Simulation summary

[LAK on r2SCAN geometries] InGaZnO4 (amorphous, quench rate = 270 K/ps), O atom (bonded to 1 In and 3 Zn; 2.89 Å from the defect) at an O vacancy (charge 0; the missing O was bonded to 1 In and 2 Zn; nearest metals Zn at 1.4 Å, In at 1.7 Å, Zn at 1.8 Å, In at 3.2 Å and Zn at 3.5 Å) (remark: such values missed their lab check; a learned potential made the glass; the structure isn't a minimum in HSE06): ¹⁷O quadrupolar coupling constant C_Q = 1.93 MHz
[LAK on r2SCAN geometries] amorphous 1:3:2 indium-gallium-zinc oxide, O atom (bonded to 1 In and 2 Ga; 2.80 Å from the defect) at an O vacancy (charge +2; the missing O was bonded to 1 In, 1 Ga and 1 Zn; nearest metals Zn at 2.4 Å, In at 2.9 Å, Ga at 3.2 Å, Ga at 3.3 Å and Ga at 3.4 Å) (remark: such values missed their lab check; a learned potential made the glass): ¹⁷O quadrupolar coupling constant C_Q = 5.18 MHz
[HSE06 on r2SCAN geometries] amorphous 3:1:2 indium-gallium-zinc oxide, O atom (neighbours Zn at 1.89 Å (which has 4 O), Zn at 1.91 Å (5 O), In at 2.10 Å (6 O); 3.59 Å from the defect) at an O vacancy holding one H (charge -1; as H on metal; the missing O was bonded to 3 In and 1 Zn; nearest metals In at 1.7 Å, In at 2.1 Å, In at 2.5 Å, In at 2.7 Å and Zn at 3.7 Å) (remark: such values missed their lab check; a learned potential made the glass; it may ionize in a larger cell; metals trap two of the electrons, and in HSE06 such forms are almost never as stable as charge +1): ¹⁷O quadrupolar coupling constant C_Q = 3.72 MHz, EFG tensor asymmetry = 0.55
[HSE06 on r2SCAN geometries] amorphous gallium-zinc oxide (5:1 Ga:Zn), O atom (bonded to 3 Ga and 1 Zn at 1.87 to 2.18 Å), quenched sample no. 1, free of defects (remark: such values missed their lab check; a learned potential made the glass): ¹⁷O quadrupolar coupling constant C_Q = 2.73 MHz
[LAK on r2SCAN geometries] amorphous 5:1:6 indium-gallium-zinc oxide, O atom (bonded to 2 In, 1 Ga and 1 Zn at 1.92 to 2.40 Å), quenched sample no. 4, free of defects (remark: such values missed their lab check; a learned potential made the glass): ¹⁷O quadrupolar coupling constant C_Q = -2.48 MHz
[r2SCAN meta-GGA] amorphous In-Zn oxide (In:Zn = 1:3), O atom (bonded to 1 In and 3 Zn; 3.81 Å from the defect) at interstitial H (charge +1; as a hydroxyl; nearest metals Zn at 2.5 Å, Zn at 2.5 Å, Zn at 2.6 Å, Zn at 2.6 Å and Zn at 2.6 Å) (remark: such values missed their lab check; a learned potential made the glass; includes a lasting rearrangement of the glass): ¹⁷O quadrupolar coupling constant C_Q = -3.04 MHz, EFG tensor asymmetry = 0.46
[LAK on r2SCAN geometries] amorphous 2:1:3 indium-gallium-zinc oxide, O atom (bonded to 2 In and 1 Zn; to 3 In and 1 Zn without the defect; 2.92 Å from the defect) at an O vacancy holding one H (charge -1; as H on metal; the missing O was bonded to 2 In and 2 Zn; nearest metals Zn at 1.9 Å, In at 1.9 Å, Zn at 2.3 Å, In at 2.6 Å and Zn at 3.7 Å) (remark: such values missed their lab check; a learned potential made the glass; it may ionize in a larger cell; metals trap two of the electrons, and in HSE06 such forms are almost never as stable as charge +1): ¹⁷O quadrupolar coupling constant C_Q = -3.97 MHz
[r2SCAN with semicore states] amorphous 1:1:4 indium-gallium-zinc oxide, O atom (bonded to 1 In and 3 Zn at 1.96 to 2.19 Å), quenched sample no. 3, free of defects (remark: such values missed their lab check; a learned potential made the glass): ¹⁷O quadrupolar coupling constant C_Q = -2.82 MHz
[HSE06 on r2SCAN geometries] amorphous 1:4:1 indium-gallium-zinc oxide, O atom (bonded to 3 Ga at 1.82 to 1.99 Å), quenched sample no. 1, free of defects (remark: such values missed their lab check; a learned potential made the glass): ¹⁷O quadrupolar coupling constant C_Q = 4.32 MHz
[LAK on r2SCAN geometries] amorphous 2:1:1 indium-gallium-zinc oxide, O atom (bonded to 2 In and 1 Ga; 1.67 Å from the defect) at interstitial H (charge -1; as a hydroxyl; nearest metals Ga at 2.5 Å, Ga at 2.6 Å, In at 2.7 Å, In at 2.7 Å and In at 2.8 Å) (remark: such values missed their lab check; a learned potential made the glass; metals trap two of the electrons, and in HSE06 such forms are almost never as stable as charge +1; includes a lasting rearrangement of the glass): ¹⁷O quadrupolar coupling constant C_Q = 4.08 MHz
[LAK on r2SCAN geometries] amorphous indium-gallium oxide (1:1 In:Ga), O atom (bonded to 2 In and 1 Ga; 3.60 Å from the defect) at interstitial H (charge -1; as a hydroxyl; nearest metals Ga at 2.6 Å, In at 2.6 Å, In at 2.6 Å, In at 2.7 Å and In at 3.2 Å) (remark: such values missed their lab check; a learned potential made the glass; it may ionize in a larger cell; metals trap two of the electrons, and in HSE06 such forms are almost never as stable as charge +1): ¹⁷O quadrupolar coupling constant C_Q = 5.77 MHz
[HSE06 on r2SCAN geometries] amorphous 3:1:1 indium-gallium-zinc oxide, O atom (bonded to 4 In; 2.73 Å from the defect) at an O vacancy holding two H (charge 0; as two H on metals; the missing O was bonded to 1 In and 3 Zn; nearest metals Zn at 1.9 Å, Zn at 2.1 Å, In at 2.1 Å, Zn at 2.8 Å and Zn at 3.3 Å) (remark: such values missed their lab check; a learned potential made the glass; the sign means little, as η is near 1): ¹⁷O quadrupolar coupling constant C_Q = -3.11 MHz
[HSE06 on r2SCAN geometries] amorphous In-Zn oxide (In:Zn = 2:1), O atom (bonded to 1 In and 2 Zn; 3.04 Å from the defect) at interstitial H (charge -1; as H on metal; nearest metals Zn at 1.7 Å, In at 2.0 Å, Zn at 2.7 Å, In at 2.8 Å and In at 3.2 Å) (remark: such values missed their lab check; a learned potential made the glass; usually not the lowest form at this charge): ¹⁷O quadrupolar coupling constant C_Q = -5.04 MHz
[r2SCAN meta-GGA] amorphous In2O3, O atom (bonded to 3 In; 3.03 Å from the defect) at interstitial H (charge -1; as H on metal; nearest metals In at 1.9 Å, In at 2.0 Å, In at 2.9 Å, In at 3.0 Å and In at 3.2 Å) (remark: such values missed their lab check; a learned potential made the glass; usually not the lowest form at this charge): ¹⁷O quadrupolar coupling constant C_Q = 5.92 MHz, EFG tensor asymmetry = 0.79
[r2SCAN meta-GGA] amorphous indium-gallium oxide (3:1 In:Ga), O atom (bonded to 3 In and 1 Ga at 1.88 to 2.39 Å), quenched sample no. 2, free of defects (remark: such values missed their lab check; a learned potential made the glass): ¹⁷O quadrupolar coupling constant C_Q = -2.99 MHz, EFG tensor asymmetry = 0.56
[r2SCAN meta-GGA] amorphous 2:1:2 indium-gallium-zinc oxide, O atom (bonded to 1 In and 3 Zn; 3.81 Å from the defect) at interstitial H (charge +1; as a hydroxyl; nearest metals In at 2.5 Å, In at 2.7 Å, In at 2.8 Å, Zn at 2.8 Å and In at 2.9 Å) (remark: such values missed their lab check; a learned potential made the glass; includes a lasting rearrangement of the glass): ¹⁷O quadrupolar coupling constant C_Q = -2.57 MHz, EFG tensor asymmetry = 0.56
[HSE06 on r2SCAN geometries] amorphous In-Ga-Zn oxide (In:Ga:Zn = 10:1:1), O atom (bonded to 3 In and 1 Zn at 2.08 to 2.34 Å), defect-free, quenched sample 3 (remark: such values missed their lab check; a learned potential made the glass): ¹⁷O quadrupolar coupling constant C_Q = 3.05 MHz
[HSE06 on r2SCAN geometries] amorphous In-Zn oxide (In:Zn = 1:5), O atom (bonded to 1 In and 3 Zn at 1.95 to 2.22 Å), defect-free, quenched sample 2 (remark: such values missed their lab check; a learned potential made the glass): ¹⁷O quadrupolar coupling constant C_Q = 2.22 MHz